Formula, Symmetry, Method, Remark, Result
MnCoPt2, P4/mmm, r²SCAN, -, bulk elastic modulus 192 GPa
Ti3W, Fm-3m, r²SCAN, -, ratio of absorption cross-section to particle volume for a small sphere suspended in water at wavelengths of 400 to 700 nm 14 μm²/μm³; ratio of absorption cross-section to particle volume for a small sphere suspended in water at wavelengths of 700 to 1350 nm 6.0 μm²/μm³
Ti6Nb5Au, Immm, r²SCAN, -, Ti–Nb nearest-neighbor distance 2.76 Å; Ti–Au nearest-neighbor distance 2.83 Å
BaMg2Rh, Cmcm, r²SCAN, -, ε_2^inter(3 eV) 7.8; ε_2^inter(5 eV) 3.2
MgCrP2O7, C2, r²SCAN+U, -, elastic tensor component C11 184 GPa; elastic tensor component C12 55.0 GPa; elastic tensor component C13 82.7 GPa; elastic tensor component C22 236 GPa; elastic tensor component C23 118 GPa; elastic tensor component C33 216 GPa
C12H9BrCl2N2O4, P-1, HSE06, -, computed min. direct gap 4.08 eV; computed band gap in the presence of spin-orbit coupling 4.08 eV
CuIn2Se3S, P1, r²SCAN+rVV10, -, CIE L* 51; a* -1; b* coordinate in CIELAB colour space -15; C* (CIELAB color) 15
La2NH3, C2/m, r²SCAN, -, "electron DOS mass m_de 1.8 m_e; CB effective density of states at room temperature 6e+19 cm^-3; energy separation between the two lowest conduction bands 0.94 eV; hole effective mass 2.7 m_e; m*_DOS,h 5.3 m_e; hole effective density of states (Nv) at room temperature 3.1e+20 cm^-3"
Na2PtBr6, R-3, r²SCAN+rVV10, -, pressure derivative of the band gap -71.0 meV/GPa; computed band-gap deformation potential dE_g/d ln V 1.19 eV; computed volume deformation potential of the minimum direct band gap 1.19 eV; bulk modulus −V(∂P/∂V) 16.8 GPa
BaAlPaO5, C2/c, r²SCAN, -, electric field gradient (EFG) V_zz at barium nuclei 21.0 ×10²¹ V/m²; asymmetry parameter of the electric field gradient at Ba 0.61; Ba NQCC (absolute value) 120 MHz; highest Ba NQR frequency 63.6 MHz; electric field gradient (EFG) V_zz at aluminum nuclei -0.71 ×10²¹ V/m²; asymmetry parameter of the electric field gradient at Al 0.85
ZnAl5S8, F-43m, r²SCAN, -, ⟨V_Bader⟩(Zn) 13.2 Å3; ⟨V_Bader⟩(Al) 5.1 Å3; ⟨V_Bader⟩(S) 26.6 Å3
NaTl2US4, P2/m, r²SCAN+rVV10, -, "electron DOS mass m_de 8.5 m_e; CB effective density of states at room temperature 6.2e+20 cm^-3; energy of the next same-spin conduction band above the lowest conduction band 0.00 eV; hole effective mass 1.0 m_e; m*_DOS,h 1.4 m_e; hole effective density of states (Nv) at room temperature 4.1e+19 cm^-3"
RbK3Na2Br6, C2/m, r²SCAN+rVV10, -, mean atomic volume 32.8 A^3/atom
MnNiPdPt, Pmmm, r²SCAN, -, magnetization M 1.35 μB/atom
NdPd3S4, Pm-3n, r²SCAN, -, ε′(633 nm) 8.4; imaginary part of the dielectric constant at a wavelength of 633 nm 16
RaAgF4, I4/mcm, HSE06, -, computed min. direct gap 3.14 eV; computed band gap in the presence of spin-orbit coupling 2.96 eV
Ag5ZnGa, P4/mmm, r²SCAN, -, mean Bader effective charge Q_B of Ag -0.11 e; mean Bader effective charge Q_B of Zn 0.28 e; mean Bader effective charge Q_B of Ga 0.25 e
Rb6AuI2Cl3, C2/m, r²SCAN+rVV10, -, Rb–Cl nearest-neighbor distance 3.28 Å; Rb–Au nearest-neighbor distance 3.49 Å; Rb–I nearest-neighbor distance 3.56 Å
TlCd(NO2)3, R3, r²SCAN, -, bulk modulus divided by modulus of rigidity 2.55; speed of longitudinal sound waves 3.37 km/s; S-wave velocity V_S 1.71 km/s; Debye velocity 1.92 km/s; T_D 237 K; lower limit of lattice thermal conductivity 0.65 W/m-K
Ce5Nb2O12, C2/m, r²SCAN+U, -, oxygen 2p occupation number per atom 4.8; DOS-weighted average of E − E_VBM over occupied O 2p states -4.64 eV
FeCu4ZnAl2, P4/mmm, r²SCAN, -, ⟨V_Bader⟩(Fe) 12.0 Å3; ⟨V_Bader⟩(Cu) 15.1 Å3; ⟨V_Bader⟩(Zn) 12.4 Å3; ⟨V_Bader⟩(Al) 7.7 Å3
La3ZnGa2, P-3m1, r²SCAN, -, mean atomic volume 26.8 A^3/atom
Sc2Pd9Sb, P4/mmm, r²SCAN, "metallic, and in good metals electrons carry most of the heat", bulk modulus divided by modulus of rigidity 2.41; speed of longitudinal sound waves 4.97 km/s; S-wave velocity V_S 2.57 km/s; Debye velocity 2.88 km/s; T_D 341 K; lower limit of lattice thermal conductivity 0.89 W/m-K
C17H18O3S, P-1, r²SCAN+rVV10, -, electric field gradient (EFG) V_zz at sulfur nuclei -19.0 ×10²¹ V/m²; asymmetry parameter of the electric field gradient at S 0.28; S NQCC (absolute value) 31.8 MHz; highest S NQR frequency 16.1 MHz